* clean (110) surface of tungsten in comparison with amorphous SiO2 bearing 4.1 OH per square nanometer, initial uptake of (cyclopentadienyl)tris(dimethylamido)hafnium after the inhibitor HCOOH (100 Pa; a layer with a one-molecule gap in each cell wherever it stays), precursor supplied at 10 Pa: transition-state theory on optB88-vdW//r2SCAN+rVV10 (no better than guessing on published processes) (remark: r2SCAN+rVV10 missed its lab check on sticking probabilities; first steps on ideal surfaces, not a film's selectivity; one patch of a glass that a learned potential made; the slab has a lower form; this approach missed its lab check on selectivity; uptake on SiO2 is rough; uptake on W(110) is rough) decadic logarithm of the uptake rate ratio r(W(110))/r(SiO2) at 150 °C -8.6, decadic logarithm of the uptake rate ratio r(W(110))/r(SiO2) at 250 °C -9.0